Simulation summary

Cu₆AsN (Fm3̄m)
functional: r2SCAN
remark: doubtful
ε(0): 9.5

SnGeSiO₆ (P312)
functional: r2SCAN+D3(BJ)-ATM
ε(0): 11.4

CsZnBiBr₆ (P312), on the lattice of CsCdBiBr6
functional: SOGGA
ε(0): 11.0

Cs₄ZnP₂ (R3̄m), -0.8% biaxial strain in the (0001) plane
functional: r2SCAN
ε(0): 8.7